| Crystal | Space group | Theory | D_calc [g cm⁻³] | E_hull (compound itself excluded from the hull) [meV/atom] | Energy of cohesion [eV/atom] | Fermi-level density of states [per eV per atom] |
|---|---|---|---|---|---|---|
| Pt4Ag | #166 | r2SCAN | 18.94 | 24 | 5.13 | 1.24 |